First-principles data

- indium gallium oxide (amorphous, 3 In per 1 Ga), mean spectrum of 8 random O atoms, undefected host, quenched structure no. 2, broadening width 1 eV, energies corrected to reproduce the experimental peak in ZnO: r2SCAN with half a core hole (remark: such values missed their lab check; a learned potential made the glass) onset of the O K-edge absorption (where the cross-section reaches 0.25 Mb) 531.56 eV, centroid of the O K-edge absorption (over 528 to 548 eV) 538.44 eV, peak energy of the O K-edge absorption (1st of 2 peaks) 533.6 eV, peak energy of the O K-edge absorption (2nd of 2 peaks) 537.4 eV
- amorphous In-Ga-Zn oxide (In:Ga:Zn = 3:2:1), Ga atom (bonded to 4 O; 3.47 Å from the defect) at interstitial H (charge -1; as a hydroxyl; nearest metals Zn at 2.3 Å, Ga at 2.5 Å, In at 2.7 Å, In at 2.7 Å and In at 2.7 Å): HSE06 on r2SCAN geometries (remark: such values missed their lab check; a learned potential made the glass; it may ionize in a larger cell; metals trap two of the electrons, and in HSE06 such forms are almost never as stable as charge +1; includes a lasting rearrangement of the glass) quadrupole coupling C_Q of ⁷¹Ga -15.9 MHz
- O(2×1)/Mo(110) with threefold-hollow adsorption at θ_O = 0.5, P atom (bonded to 3 H, and to Mo of the surface) of intact adsorbed PH3, coverage = 0.89/nm2: RPBE ΔSCF on r2SCAN+rVV10 geometries (remark: its lab check passed, but had no case like this) core-level P 2p3/2 binding energy (from the Fermi level, calibrated to one measured line) 130.76 eV
- gaseous BCl, name: boron monochloride: B2GP-PLYP-D3(BJ)//ωB97X-D3(BJ) (remark: not checked against measurements; more diffuse functions might bind the anion more; the ion is at best metastable) adiabatic electron affinity -0.06 eV, anion vertical detachment energy 0.17 eV
- gas-phase ligand exchange Zn(CH3)2 + Zn(C2H5)2 → Zn(C2H5)(CH3) + Zn(C2H5)(CH3): transition-state theory with Eckart tunneling on PW6B95-D3(BJ)//ωB97X-D3(BJ) (remark: not checked against measurements) log10 of the rate constant in cm³ molecule⁻¹ s⁻¹ (100 °C, high-pressure limit) -17.1, log10 of the rate constant in cm³ molecule⁻¹ s⁻¹ (200 °C, high-pressure limit) -16.6, log10 of the rate constant in cm³ molecule⁻¹ s⁻¹ (300 °C, high-pressure limit) -16.2, log10 of the rate constant in cm³ molecule⁻¹ s⁻¹ (400 °C, high-pressure limit) -15.9
- H on O's site in a stack of monoclinic HfO2(001) between TiN(111) electrodes, 2.0 Å from the electrode's outer plane at interface 1, at a site bonded to 2 Hf + 1 Ti, 6.3×10¹³ per cm²: r2SCAN (remark: one site in one model; not checked against measurements) formation energy at the electrode's Fermi level (against H2 molecules and O2 molecules) 5.03 eV
- Al [Fm-3m], interstitial N: r2SCAN relaxation volume (216-site supercell) 12.1 Å³, distance from the defect atom to the nearest Al atom 1.85 Å
- thermal ALD of CuAl2 on Al-terminated θ-CuAl2(001) from Cu(acac)2, then AlCl3, then H2, doses: 10 Pa for 2 s then 100 Pa for 10 s then 100 Pa for 10 s, with 5 s purges, acac: acetylacetonate: a mean-field microkinetic model on RPBE//rev-vdW-DF2 (worse than guessing on published processes) (remark: this model missed its lab check; the precursor already loosens a ligand as it lands; the model has no sink for the precursor's carbon, so any that stays limits growth; saturation is unsure, as dense layers rebuild the surface; no growth of CuAl2, with solid C favoured; that may be false, as this functional puts deposition too far uphill; not yet steady) net Al growth per cycle (200 °C) -0.062 atoms/nm², net Cu growth per cycle (200 °C) -0.029 atoms/nm²
- surface decomposition of SiI<sub>2</sub>OH* to SiIOH* + I* on the Si termination of tetragonal-phase WSi<sub>2</sub>(112): harmonic transition-state theory on optB88-vdW//rev-vdW-DF2 (remark: the same calculation in rev-vdW-DF2 missed its lab check on barriers; the saddle has no imaginary mode on a rigid slab) log10 of the forward rate constant in s⁻¹ (200 °C) 12.3, log10 of the forward rate constant in s⁻¹ (300 °C) 12.3, log10 of the forward rate constant in s⁻¹ (400 °C) 12.3, log10 of the backward rate constant in s⁻¹ (300 °C, per site at unit coverages) 9.0
- TiF adsorbed on C49 TiSi<sub>2</sub>(021) with Si termination (a < c < b setting): r2SCAN+rVV10//rev-vdW-DF2 (remark: the same calculation in rev-vdW-DF2 missed its lab check) formation energy (against Ti(s), HF(g) and H2(g)) -2.91 eV
- AlCo [No. 221], chlorine trapped by the cobalt vacancy, Cl coordinated by 8 Al and 5 Co: r2SCAN (remark: run without spin, though r2SCAN would give the crystal moments) Bader charge of Cl -1.24 e, Bader volume of Cl 16.5 Å³
- ZnF2(110), reaction Zn* + F* + CH4(g) → Zn(CH3)* + HF(g) at a top Zn atom (originally bonded to 5 F), 1.65 nm² cell: HSE06-D3(BJ)//r2SCAN+rVV10 (remark: not checked against measurements) reaction energy of the ligand's uptake 1.92 eV
- Ru atom dissolved interstitially in amorphous Si<sub>4</sub>O<sub>5</sub>N<sub>2</sub>, q = +1 e, averaged over the simulation cells: r2SCAN (remark: a learned potential made the glass) Bader charge of Ru (at the start of migration) 0.61 e, net spin moment (at the start of migration) 3 μB, distance from Ru to its nearest atom (at the start of migration) 2.02 Å, strain energy of the glass (at the start of migration) 2.50 eV
- the gas-phase dissociative ionization e⁻ + PtF3 → PtF2⁺ + F + 2 e⁻: CCSD(T)//ωB97X-D3(BJ) (remark: not checked against measurements) thermochemical threshold energy at 0 K 13.72 eV
- bare Ru(0001), Cl atom (bonded to 3 Ru of the surface) of the adsorbed product of the step TaCl5 → TaCl4* + Cl*, coverage 0.99 per nm²: RPBE ΔSCF on r2SCAN+rVV10 geometries (remark: not checked against measurements; the product may have lower forms) core-level Cl 2p3/2 binding-energy shift (relative to Cl bonded to Ta in gaseous TaCl5, the mean over its unlike such atoms, after adding the adsorbate-free surface's work function) -2.09 eV
- clean (110)-oriented RuAl surface, surface Ru atom (bonded to 6 Al and 4 Ru, and to 2 C of the adsorbate; 0.2 Å above the adsorbate-free surface's top heavy atom; one of 2 alike) beside intact adsorbed Cr(CO)6, coverage = 1.00/nm2: PBEsol ΔSCF on r2SCAN+rVV10 geometries (remark: its lab check passed, but had no case like this; its calibration, in a metal, may not carry over; at best metastable, as a reacted form is lower) core-level Ru 3d5/2 binding energy (from the Fermi level, calibrated to one measured line) 279.20 eV